Computed values

harmonic transition-state theory on RPBE//rev-vdW-DF2 gives the reaction MoH2Cp2* → MoH2(Cp)* + (Cp)* on Mo(110) precovered with 1.1 (Cp) per nm² (1.75 nm² surface supercell) (remark: the barrier may be far too high, as the path may not begin at the reactant's lowest pose; may be too fast, as any rise to the separated fragments isn't counted) a log10(s_r) at 300 °C, with s_r the reactive sticking coefficient without blocking by the layer of 0.0. harmonic transition-state theory on RPBE//rev-vdW-DF2 gives the reaction RuCp2* → Ru(Cp)* + (Cp)* on Ru(0001) precovered with 10.1 H per nm² (1.59 nm² surface supercell) (remark: the search may have missed a lower arrangement of the layer; DFT didn't follow the whole path; may be too fast, as any rise to the separated fragments isn't counted) a log10(s_r) at 300 °C, with s_r the reactive sticking coefficient without blocking by the layer of -23.8. harmonic transition-state theory on RPBE//rev-vdW-DF2 gives the reaction Ni(iPr-amd)2* → Ni(CH3CH(CH3)NC(CH3)NC(CH3)CH3)(iPr-amd)* + H* on Al/Ni-terminated NiAl(110) precovered with 0.6 iPr-amd per nm² (1.64 nm² cell, iPr-amd: N,N'-diisopropylacetamidinate) (remark: may be too fast, as any rise to the separated fragments isn't counted) a log10(s_r) at 300 °C, with s_r the reactive sticking coefficient without blocking by the layer of -27.6. harmonic transition-state theory on RPBE//rev-vdW-DF2 predicts that the splitting of surface-bound MoCl5 into adsorbed MoCl4 and one chlorine adatom on the silicon-terminated (110) face of Mo3Si precovered with 5.2 iodine atoms per square nanometer (1.35 nm² surface supercell) (remark: any barrier to entering the layer is left out; may be too fast, as any rise to the separated fragments isn't counted) has a log10(s_r) at 300 °C, with s_r the reactive sticking coefficient without blocking by the layer of -6.2.